InAsS (space group No. 11) by r2SCAN with spin–orbit coupling (remark: The undoped crystal's own electrons and holes change the coefficient by 10 μV/K or more up to 10²⁰ per cm³ at 300 K, up to 10²⁰ at 600 K and up to 10²⁰ at 900 K, and the second set's often at heavier doping and lower temperature too. Those values, of which some even have their sign reversed, hang on the overlap, and on giving electrons and holes the same relaxation time. r2SCAN can close a real gap. HSE06 gives these bands no gap) → ni(300 K) 8.9e+19 cm⁻³, ni(600 K) 1.3e+20 cm⁻³, ni(900 K) 1.8e+20 cm⁻³
lanthanum germanide La4Ge3 (space group No. 220) by r2SCAN with spin–orbit coupling (remark: The undoped crystal's own electrons and holes change the coefficient by 10 μV/K or more up to 10¹⁹ per cm³ at 300 K, up to 10²⁰ at 600 K and up to 10²⁰ at 900 K, and the second set's often at heavier doping and lower temperature too. Those values, of which some even have their sign reversed, hang on the overlap, and on giving electrons and holes the same relaxation time. r2SCAN can close a real gap. HSE06 gives these bands no gap) → ni(300 K) 1.2e+19 cm⁻³, ni(600 K) 4e+19 cm⁻³, ni(900 K) 1.2e+20 cm⁻³
BiAuSeS (space group No. 160) by HSE06 with spin–orbit coupling → ni(600 K) 8.6e+16 cm⁻³, ni(900 K) 1.7e+18 cm⁻³
Ni3Ti-type HfPt3 by HSE06 with spin–orbit coupling → ni(300 K) 3.4e+20 cm⁻³, ni(600 K) 3.5e+20 cm⁻³, ni(900 K) 3.9e+20 cm⁻³
Li-Sr-Bi compound LiSrBi (space group No. 62) by HSE06 with spin–orbit coupling → ni(300 K) 4.5e+14 cm⁻³, ni(600 K) 1.9e+17 cm⁻³, ni(900 K) 2.1e+18 cm⁻³
silver zinc indium selenide AgZnInSe3 (space group No. 8) by HSE06 with spin–orbit coupling → ni(600 K) 2.5e+15 cm⁻³, ni(900 K) 9.5e+16 cm⁻³
calcium tin fluoride Ca3SnF2 (space group No. 63) by r2SCAN with spin–orbit coupling (remark: The undoped crystal's own electrons and holes change the coefficient by 10 μV/K or more up to 10¹⁸ per cm³ at 900 K, and the second set's often at heavier doping and lower temperature too. Those values hang on the gap, and on giving electrons and holes the same relaxation time. r2SCAN usually makes a gap too narrow. HSE06 gives these bands a gap of 1.39 eV) → ni(600 K) 1.8e+15 cm⁻³, ni(900 K) 2.1e+17 cm⁻³
calcium titanium sulfide (space group No. 62) by HSE06 with spin–orbit coupling → ni(600 K) 4.2e+15 cm⁻³, ni(900 K) 2.4e+17 cm⁻³
lithium barium arsenide LiBaAs (space group No. 187) by HSE06 with spin–orbit coupling → ni(600 K) 1.9e+14 cm⁻³, ni(900 K) 2.9e+16 cm⁻³
Cu3AsSeS3 (space group No. 8) by HSE06 with spin–orbit coupling → ni(300 K) 5e+15 cm⁻³, ni(600 K) 8.9e+17 cm⁻³, ni(900 K) 7.6e+18 cm⁻³
Li-Mg-Ga compound LiMg2Ga (space group No. 225) by HSE06 with spin–orbit coupling → ni(300 K) 1.2e+21 cm⁻³, ni(600 K) 1.2e+21 cm⁻³, ni(900 K) 1.3e+21 cm⁻³
ordered W0.75Mo0.25S2 (space group No. 187) by HSE06 with spin–orbit coupling → ni(600 K) 2.1e+14 cm⁻³, ni(900 K) 2.6e+16 cm⁻³
Ba2Ca2BiSbS (space group I4mm) by r2SCAN with spin–orbit coupling (remark: The undoped crystal's own electrons and holes change the coefficient by 10 μV/K or more up to 10¹⁸ per cm³ at 600 K and up to 10¹⁹ at 900 K, and the second set's often at heavier doping and lower temperature too. Those values hang on the gap, and on giving electrons and holes the same relaxation time. r2SCAN usually makes a gap too narrow. HSE06 gives these bands a gap of 0.56 eV) → ni(300 K) 1.7e+15 cm⁻³, ni(600 K) 3.6e+17 cm⁻³, ni(900 K) 3e+18 cm⁻³
half-Heusler TaFeSb by r2SCAN with spin–orbit coupling (remark: The undoped crystal's own electrons and holes change the coefficient by 10 μV/K or more up to 10¹⁸ per cm³ at 900 K, and the second set's often at heavier doping and lower temperature too. Those values hang on the gap, and on giving electrons and holes the same relaxation time. HSE06 gives these bands a gap of 1.57 eV) → ni(600 K) 6.8e+15 cm⁻³, ni(900 K) 4.3e+17 cm⁻³
Sr4BiNTe (space group No. 107) by HSE06 with spin–orbit coupling → ni(600 K) 2.3e+15 cm⁻³, ni(900 K) 9.9e+16 cm⁻³
pyrite-type magnesium ditelluride by HSE06 with spin–orbit coupling → ni(900 K) 4.6e+15 cm⁻³
Ru2SbAs3 (space group Pm) by HSE06 with spin–orbit coupling → ni(300 K) 5.7e+13 cm⁻³, ni(600 K) 1.2e+17 cm⁻³, ni(900 K) 2.2e+18 cm⁻³
CsCl-type CsAu (space group Pm-3m) by r2SCAN with spin–orbit coupling → ni(900 K) 8.8e+15 cm⁻³
Zr3AlC2 MAX phase (space group P63/mmc) by r2SCAN with spin–orbit coupling (remark: The undoped crystal's own electrons and holes change the coefficient by 10 μV/K or more up to 10²¹ per cm³ at 300 K, up to 10²¹ at 600 K and up to 10²¹ at 900 K, and the second set's often at heavier doping and lower temperature too. Those values hang on the overlap, and on giving electrons and holes the same relaxation time. r2SCAN can close a real gap. HSE06 gives these bands no gap) → ni(300 K) 6.3e+21 cm⁻³, ni(600 K) 6.3e+21 cm⁻³, ni(900 K) 6.3e+21 cm⁻³
Ag2SO4 (space group I-42m) by r2SCAN with spin–orbit coupling → ni(900 K) 1.9e+16 cm⁻³
potassium silver antimonide K2AgSb (space group No. 63) by r2SCAN with spin–orbit coupling (remark: The undoped crystal's own electrons and holes change the coefficient by 10 μV/K or more up to 10¹⁸ per cm³ at 900 K, and the second set's often at heavier doping and lower temperature too. Those values hang on the gap, and on giving electrons and holes the same relaxation time. r2SCAN usually makes a gap too narrow. HSE06 gives these bands a gap of 1.67 eV) → ni(900 K) 2.8e+16 cm⁻³
strontium aluminum silicide Sr3Al2Si2 (space group No. 71) by r2SCAN with spin–orbit coupling (remark: The undoped crystal's own electrons and holes change the coefficient by 10 μV/K or more up to 10²¹ per cm³ at 300 K, up to 10²¹ at 600 K and up to 10²¹ at 900 K, and the second set's often at heavier doping and lower temperature too. Those values, of which some even have their sign reversed, hang on the overlap, and on giving electrons and holes the same relaxation time. r2SCAN can close a real gap. HSE06 gives these bands no gap) → ni(300 K) 2.2e+21 cm⁻³, ni(600 K) 2.2e+21 cm⁻³, ni(900 K) 2.2e+21 cm⁻³
ordered Ba0.2Sr0.8Te (space group No. 139) by r2SCAN with spin–orbit coupling → ni(900 K) 1.3e+15 cm⁻³
Pd-Ga compound Pd3Ga7 (space group No. 229) by HSE06 with spin–orbit coupling → ni(300 K) 2.7e+21 cm⁻³, ni(600 K) 2.7e+21 cm⁻³, ni(900 K) 2.7e+21 cm⁻³